Simulation summary

1. orthorhombic ordered MnSe₀.₅Te₀.₅ (space group Pmmn, #59), +3% biaxial strain in the (001) plane, other dimensions held: DFT (r2SCAN) (remark: not the ground state) mean distance to the nearest neighbour 2.814 Å, shortest distance from Mn to its first shell of neighbours 2.759 Å, longest distance from Mn to its first shell of neighbours 3.009 Å
2. tetragonal ordered Cs₀.₅Rb₀.₅MgBi (space group P4mm, #99): PET-MAD-S 1.6 (machine-learned potential) shear modulus (Hill average) 12.43 GPa, Young's modulus (Hill average) 30.48 GPa, elastic constant C11 43.99 GPa, elastic constant C12 5.66 GPa, elastic constant C13 10.81 GPa, elastic constant C33 26.74 GPa
3. rhombohedral PdCo (space group R3̄m, #166), at 10 GPa: DFT (PBEsol) computed band gap 0.00 eV; vs lab value: Pd0.5Co0.5 (alloy) at ambient pressure: band gap 0 eV (metallic, no gap)
4. rhombohedral Ta₄WC₅ (space group R3m, #160): PET-OMAD-S (machine-learned potential) (remark: doubtful: it relaxed to a cell whose proportions differ from the given one's by over 8%) volume 12.6 Å³/atom
5. tetragonal GaIn₂P₂As (space group I4mm, #107): DFT (r2SCAN) density of states within about 0.2 eV of the Fermi level 0.499 states/eV per atom
6. orthorhombic FeCaF₅ (space group Immm, #71): SevenNet-0 (machine-learned potential) elastic Debye temperature 430.4 K
7. rhombohedral CuRbF₆ (space group R3̄, #148): DFT (LDA) (remark: doubtful) hole mass (harmonic mean over directions) 5.629 m_e
8. L12 NbRu3 (space group Pm-3m), +2.4% uniaxial strain along [110]: PET-OMat-S (machine-learned potential) volume 15.0 Å³/atom